Task: estimate the DD-r2SCAN result for F on O's site next to La on Hf's site in monoclinic HfO2 (space group P21/c) (in its lowest form at each charge) (remark: not checked against measurements).
Answer: V$_{rel}$ (q = -2, E$_F$ = VBM) 16.6 Å³, defect relaxation volume in charge state -2 at E$_F$ = E$_{CBM}$ 14.1 Å³, rate of change of the formation energy with equibiaxial tensile strain in (001), charge -2, Fermi level at the top of the valence band -212 meV/% and formation energy change per unit tensile strain under [100] uniaxial stress, q = -2, E$_F$ at the valence band maximum -115 meV/%

Q: What does DD-PBE0 on HSE06 geometries give for the F$_{O}$–Zr$_{Si}$ pair in quartz (SiO$_2$) (space group P3$_2$21, #154) (charge 0, spin 1/2, about C1 symmetry, nucleus: O with 2 Si at 1.61 to 1.62 Å, 3.68 Å from the atom with the most spin) (remark: this charge is never the stable one)?
A: The ¹⁷O isotropic hyperfine coupling constant is -33.0 MHz, the anisotropic part b of the ¹⁷O hyperfine interaction (A∥ = a$_{iso}$ + 2b) is -6.10 MHz, the ¹⁷O nuclear quadrupole coupling e²Qq/h is -5.60 MHz and the Voronoi atomic spin population ρ is 0.051 electrons.